Computed values

LiMgAs [F-43m], neutral Mg-on-Li antisite, 48-atom cell | vdW-DF2 (remark: doubtful) | net spin moment of the cell 0.426 μB | largest spin moment on one atom 0.019 μB
NiCu2Li [P4/mmm, No. 123], Mg substituting for Li (Mg(Li)), 1 in 8 | DFT (LDA) | lattice constant a 3.505 Å | lattice constant c 3.481 Å | mean distance from the doped site to its 12 nearest neighbours 2.515 Å | change in volume per atom 1.520 %
L10 NiFe [P4/mmm], neutral Fe vacancy, 32-atom cell | hybrid DFT (HSE06) | net spin moment of the cell 56.11 μB | largest spin moment on one atom 3.349 μB
Zr2S3Se [P-3m1, No. 164], neutral missing Se atom (v(Se)), 36-atom cell | PBE+D3(BJ) (remark: doubtful: the moment doesn't fit the electron count, so bands are partly filled on this k-mesh) | theoretical gap between filled and empty levels 0.000 eV
InGaAlP3 [Imm2, No. 44] | DFT-PBEsol | theoretical widest gap near the Fermi level 1.416 eV | theoretical gap between filled and empty levels 1.416 eV
C54 TiSi2 [Fddd, No. 70], (001) surface, 10.7 Å film | DFT (LDA) | density of states within about 0.2 eV of the Fermi level 0.583 states/eV per atom
GaAl2As3 [P3m1, No. 156], Si substituting for Ga (Si(Ga)), 11.1% Si | DFT (r2SCAN) | lattice constant a 4.019 Å | lattice constant c 9.790 Å | mean distance from the doped site to its 4 nearest neighbours 2.409 Å | change in volume per atom -0.054 %
RuCo2NiSi8 [P4/mmm, No. 123], Au substituting for Co (Au(Co)), 1 in 4 | DFT (LDA) (remark: doubtful: it includes the strain energy of another functional's geometry) | substitution energy 1.96 eV
Pd2Si [P-62m, No. 189], (10-10) surface, 16.7 Å film | DFT-PBEsol (remark: doubtful: it includes the strain energy of another functional's geometry) | surface energy 1.87 J/m2
Ag2CuIn [I-4m2, No. 119] | DFT-PBEsol | density of states within about 0.2 eV of the Fermi level 0.294 states/eV per atom | mean Fermi velocity 12.18 10⁵ m/s
HfSnO4, thin (010)-oriented layer, about 7 Å thick ({100} on the underlying tetragonal axes), with Se for the outermost O | DFT-PBEsol | electron affinity 5.25 eV
Cd2SSe [P4/mmm], neutral S-on-Se antisite, 32-atom cell | DFT-PBEsol (remark: doubtful) | density of states within about 0.4 eV of the Fermi level 0.113 states/eV per atom
Al6P2As3Sb [Cm, No. 8], (010) surface, 18.2 Å film | SCAN | ionization energy 5.33 eV
Mg2ZnO3 [Immm, No. 71] | DFT-PBE | formation energy -2.22 eV/atom
orthorhombic CoTe2 [Pnnm], (001) surface, 3.9 Å film | DFT-PBE | surface energy 0.49 J/m2
IrO2 [Pa-3, No. 205] | DFT-PBEsol | lattice constant a 4.877 Å
Sc2AlAs3 [Immm, No. 71], (001) surface, 5.7 Å film | DFT-PBE | density of states within about 0.2 eV of the Fermi level 0.530 states/eV per atom
CdTe, thin (110)-oriented layer, about 12 Å thick, with Se for the outermost Te | PBEsol+D3(BJ) | electron affinity 4.49 eV
BeAlB [F-43m, No. 216] | DFT-PBEsol | lattice constant a 4.942 Å | density 2.576 g/cm³ | mean distance to the nearest neighbour 2.140 Å | shortest distance between two atoms 2.140 Å; vs experiment: a = 4.93 Å (MgAgAs type)
KLaTi2O6 [I-42m, No. 121], (100) surface, 5.5 Å film | DFT-PBE | ionization energy 4.96 eV
Hf4CN2 [I4/mmm, No. 139], neutral missing C atom (v(C)), 35-atom cell, from the pure elements | PET-MAD-S 1.6 (machine-learned potential) | formation energy 2.56 eV
Al5PAs4 [R3m] | DFT-PBE | theoretical band gap 1.43 eV
rutile HfO2 [P42/mnm], (001) surface, 9.6 Å film | rVV10 | ionization energy 6.16 eV
AlGa2As3 [Cmc21, No. 36], (010) surface, 6.9 Å film | HSE06@PBE | ionization energy 5.50 eV